DFT results

a missing oxygen atom with 2 added hydrogen atoms near the Si(001)/HfO₂ interface (depth 6.5 Å into a-HfO₂ above interface 1, the upper Si(001) face) was studied in HSE (remark: one site in one model; a lower structure may be missing; not checked against measurements), where its energy of the passivation reaction with respect to free H₂ molecules, for a Fermi level at the center of the Si bandgap (negative values exothermic) equals -0.95 eV.
a nitrogen dangling bond with three Ga neighbours plus an added H atom, near the interface of a Si₃N₄ on GaN(11̄00) stack (0.8 Å from interface 1 on the GaN side) was studied in r²SCAN (remark: one site in one model; the carrier is trapped on other atoms nearby; a lower structure may be missing; not checked against measurements), where its defect passivation energy with a reservoir of H₂ molecules and a mid-gap Fermi level in GaN (negative for an exothermic reaction) equals -2.23 eV.
an O vacancy with one extra H atom near the interface between (001)-oriented bixbyite In₂O₃ and an amorphous Al₂O₃ overlayer (at a depth of 0.0 Å in amorphous Al₂O₃ from interface 2) was studied in r²SCAN (remark: one site in one model; includes a wider rearrangement of the stack; a lower structure may be missing; the passivant doesn't stay bonded at the defect; not checked against measurements), where its passivation reaction energy with respect to H₂ molecules, with the Fermi level at midgap of bixbyite In₂O₃ (negative = exothermic) equals -1.42 eV.
an O vacancy with added 2 H near the interface of SiO2 on relaxed Si0.5Ge0.5(001) (at a depth of 0.0 Å in amorphous SiO₂ from interface 1) was studied in HISS (remark: one site in one model; not checked against measurements), where its defect passivation energy with a reservoir of H₂ molecules and a mid-gap Fermi level in Si₀.₅Ge₀.₅ (negative for an exothermic reaction) equals -0.07 eV.
Within HISS, a Si dangling bond (backed by three O) with added H near the interface of SiO2 on Si(001) under 1.5% biaxial compression (at a depth of 3.3 Å in amorphous SiO₂ from interface 2) (remark: one site in one model; a lower structure may be missing; the same calculation in HSE06 missed its lab check) is found to have an energy of the passivation reaction with respect to free H₂ molecules, for a Fermi level at the center of the Si bandgap (negative values exothermic) of -2.06 eV.
Within HISS, an As vacancy with added 2 H near the interface of Al2O3 on cation-terminated In0.5Ga0.5As(001) (2.0 Å into the In0.5Ga0.5As from interface 1, the upper cation-terminated (001) face of In0.5Ga0.5As against Al2O3) (remark: one site in one model; includes a wider rearrangement of the stack; not checked against measurements) is found to have a defect passivation energy with a reservoir of H₂ molecules and a mid-gap Fermi level in In₀.₅Ga₀.₅As (negative for an exothermic reaction) of 0.09 eV.
defect complex of N_O and H near the interface of amorphous SiO₂ on amorphous InGaZnO₄ (at a depth of 3.0 Å in amorphous InGaZnO₄ from interface 1) was studied in r²SCAN (remark: one site in one model; includes a wider rearrangement of the stack; an unsure charge correction; the passivant doesn't stay bonded at the defect; not checked against measurements), where its ΔE of the passivation reaction with H₂ molecules as reference, E_F = midgap of a-InGaZnO₄ (ΔE < 0 exothermic) equals -1.69 eV.
Within r²SCAN, a vacant O site with H introduced at the defect near the boundary between Si₄O₅N₂ and (001)-oriented Si (at a depth of 1.5 Å in amorphous Si₄O₅N₂ from interface 1) (remark: one site in one model; the passivant doesn't stay bonded at the defect; not checked against measurements) is found to have an energy of the passivation reaction with respect to free H₂ molecules, for a Fermi level at the center of the Si bandgap (negative values exothermic) of 0.42 eV.